First-principles data

r2SCAN+D3(BJ) run on ScInN2 [P3m1] finished: m_e* = 0.22 m0
BLYP run on Na2Mg2SbP [Cm] finished: m_e* = 0.13 m0
PBE+D3(BJ) run on Sn3Se2S4 [P-1] finished: m_e* = 0.35 m0
GGA-PBEsol run on Ca4Te3Se [Pm-3m] finished: m_e* = 0.33 m0
GLLB-SC run on ordered GeS0.5Se0.5 [P2_1/m], atomically thin sheet, 2L finished: m_e* = 0.26 m0
r2SCAN meta-GGA run on Sr2AlNbO6 [P4/mmm] (remark: doubtful) finished: m_e* = 0.44 m0
PBE+D3(BJ) run on Ga2Al4As3Sb3 [Pm] finished: m_e* = 0.06 m0
r2SCAN+D3(BJ) run on MgSiO3 [C2/m] finished: m_e* = 0.40 m0
GLLB-SC run on Hf2TiS6 [C2/m], atomically thin sheet, 2L finished: m_e* = 0.62 m0
r2SCAN meta-GGA run on YScNb2O8 [P2] (remark: doubtful) finished: m_e* = 2.26 m0
GGA-PBEsol run on SnGe3S6Se2 [P1] finished: m_e* = 0.37 m0
rev-vdW-DF2 run on CdI2-type HfSe2 finished: m_e* = 0.40 m0